First-principles data

[r2SCAN on HSE06 geometries] m-hafnium oxide, Nb–vacancy complex (Nb_Hf–V_O), charge 0, spin 1/2, on the O site with 4 Hf at a mean 2.20 Å, about C1 symmetry, nucleus: Hf with 6 O at 2.03 to 2.24 Å, 3.41 Å from the atom with the most spin: atomic spin population (Voronoi partitioning) = 0.005 electrons
[r2SCAN+rVV10] bare Ru(0001) surface, band of the twist of CH2 bonded to N and Ru (mixed with the rock of CH2 bonded to N and Ru; rock of CH3 bonded to N; one mode per cell) at the reacting site after the step NMe2* → MeN=CH2* + H* (earlier: NMe2 is adsorbed alone), 1.0 nm² cell (remark: the product may have lower forms): contrib. of named motion to band = 50 %
[DFT (r2SCAN)] crystalline InGaZnO₄ (R3m) at a substitutional Sb doping level of 1.4×10²¹/cm³ (Ga-site fraction 11.1%), crystal with Ga and Zn in separate layers, periodic array of neutral dopants, at the undoped r2SCAN lattice, site symmetry m, no spin-orbit coupling (remark: not checked against measurements; another form is close in energy, and other methods may prefer it; one dopant per cell can't show mixed charge states): number of itinerant carriers in the host bands per dopant = 0.00
[rev-vdW-DF2//r2SCAN+rVV10] hydroxylated hexagonal La2O3(0001), with 10.0 OH per nm², reaction O-H* + O-AlEt2* → (O)2AlEt* + C2H6 (later ligand exchange; following O-H* + AlEt3 → O-AlEt2* + C2H6; the grafted Al is bonded to one O and one OH of the surface), 1.20 nm² cell (remark: r2SCAN+rVV10 missed its lab check on barriers; may be largely strain; other bonds change too): activation barrier = 1.04 eV, reverse activation energy from the adsorbed products = 1.93 eV